First-principles data

An H atom (of a hydroxyl; nearest O at 1.012 and 1.59 Å; its O has Ga at 1.93 Å (which has 3 O), In at 2.09 Å (5 O), In at 2.62 Å (6 O)) at interstitial H (charge -1; as a hydroxyl; nearest metals Ga at 2.5 Å, In at 2.6 Å, In at 2.8 Å, In at 2.8 Å and In at 3.1 Å) in a-InGaZnO4 at a low density of 5.24 g/cm³ was studied in r²SCAN (remark: such values missed their lab check, which had only other elements; a learned potential made the glass; metals trap two of the electrons, and in HSE06 such forms are almost never as stable as charge +1), where its nuclear quadrupole coupling constant C_Q of ²H equals 0.168 MHz and its quadrupolar asymmetry parameter ηQ equals 0.12.